Calculated properties

Compound & Symmetry & Case & Functional & Remark & Result & experiment \\
\hline
Ni2CuAl3 & P3m1 & on the lattice of Ni2AgAl3 & r2SCAN & - & calculated electronic band gap 0.00 eV & - \\
CdPb2SSe2 & I4mm, no. 107 & -1.6% biaxial strain in the (001) plane & r2SCAN & - & atomic volume 25.9 Å3/atom & - \\
AsAl3N3Sb & Cm & - & MACE-MPA-0 (machine-learned potential) & without LO-TO splitting & maximum zone-center phonon frequency (no LO-TO splitting) 832 1/cm & - \\
AlBN2 & P-4m2, no. 115 & +1.5% biaxial strain in the (110) plane & HSE06@PBE & - & calculated lowest direct band-gap energy E_dir 4.482 eV & - \\
Na2TeCl4Br2 & I4/mmm, no. 139 & - & r2SCAN & doubtful & harmonic mean of the directional hole effective masses 1.569 m0 & - \\
T′-CuLa2O4 & I4/mmm, no. 139 & - & RPA@r2SCAN & doubtful: it includes the strain energy of another functional's geometry & E_form -2.80 eV/atom & - \\
ZnSr3 & P4/mmm, no. 123 & +2% biaxial strain in the (001) plane & vdW-DF2 & - & atomic volume 43.7 Å3/atom & - \\
In7P3As3Sb & Imm2, no. 44 & - & r2SCAN & - & atomic volume 28.2 Å3/atom & - \\
Cu4AgDy & F-43m, no. 216 & +2% biaxial strain in the (111) plane & PBEsol & - & unit-cell parameter a 7.081 Å; mass per unit volume 9.821 g/cc; mean nearest-neighbour distance 2.597 Å; shortest bond length from Ag to its first coordination sphere 2.858 Å; longest Ag–X distance (X = first-shell neighbor) 3.086 Å; εzz (z normal to the (111) plane) -1.859 % & unstrained Cu4AgDy (AuBe5 type, F-43m): a = 7.112 Å (powder, X-ray diffraction) \\
Mo3TaSe6Te2 & Cm, no. 8 & +2% uniaxial strain along [100], other dimensions held & rev-vdW-DF2 & - & calculated electronic band gap 0.00 eV & - \\
Pt2K4Te3Se & Cm, no. 8 & +0.8% biaxial strain in the (100) plane & PBEsol & doubtful & electron band mass 0.39 m0 & - \\
HfSi5N8 & F-43m & - & GLLB-SC & - & electron band mass 0.53 m0 & - \\
NiPdPtFe5 & Amm2, no. 38 & +0.5% biaxial strain in the (001) plane & PBEsol & - & DOS near EF (about ±0.2 eV) 0.894 states/eV per atom; DOS spin polarization near EF -49.02 %; maximum local spin moment 2.676 μ_B; energy relative to the unstrained structure 0.280 meV atom⁻¹; ⟨σ∥⟩ (tension positive) 0.860 GPa & - \\
LuGe3O6H3 & R3m, no. 160 & - & r2SCAN & - & E_form -1.48 eV/atom & - \\
Al4InRhSc & P4/mmm, no. 123 & - & PET-OMat-S (machine-learned potential) & - & Voigt–Reuss–Hill shear modulus 53.22 GPa; E_Hill 134.5 GPa; elastic constant C11 179.8 GPa; elastic constant C12 45.46 GPa; elastic constant C13 59.79 GPa; elastic constant C33 164.3 GPa & - \\
AlCuNi & Imma, no. 74 & - & EAM (force field) & - & lowest ω_opt(Γ) (< 0 if imaginary) 34.81 1/cm & - \\
ZrNi2In3 & P6/mmm & - & PET-OMat-S (machine-learned potential) & - & elastic constant C44 66.41 GPa; Poisson's ratio (Hill) 0.309; polycrystalline P-wave velocity 4.594 km s⁻¹; vt (polycrystal) 2.413 km s⁻¹; Debye temperature (elastic) 302.2 K & - \\
Mg3AuRh4 & I41/amd, no. 141 & at 10 GPa & r2SCAN & - & unit-cell parameter a 6.111 Å; c-axis length 12.06 Å; mass per unit volume 10.05 g/cc; mean nearest-neighbour distance 2.608 Å; shortest bond length from Au to its first coordination sphere 2.686 Å; longest Au–X distance (X = first-shell neighbor) 3.057 Å & - \\
SnSiO4 & P312 & P312 order with 88% unlike pairs & PBEsol & - & E_form -2.09 eV/atom & - \\
In4AlP4As & R3m & - & r2SCAN & - & E_form -0.42 eV/atom & - \\
Al3CuPt4 & P2/m, no. 10 & on the lattice of Ag4CuAl3 & vdW-DF-cx & - & DOS near EF (about ±0.2 eV) 0.332 states/eV per atom & - \\
MgZr2Mo & P4/mmm & - & PBEsol+DMFT & - & max. long-lived d moment (PM state) 0.115 μ_B; maximum instantaneous local moment of a d shell 1.723 μ_B; QP mass enhancement 1.040 & - \\
C16H15 & P-1, no. 2 & - & r2SCAN+D4 & doubtful: the cell isn't fully relaxed & calculated electronic band gap 1.15 eV & - \\
Li5HF4 & R-3m, no. 166 & - & SG4 & - & harmonic mean of the directional hole effective masses 1.475 m0; Voigt–Reuss–Hill shear modulus 49.34 GPa; E_Hill 116.8 GPa; elastic constant C11 133.8 GPa; elastic constant C12 29.61 GPa & - \\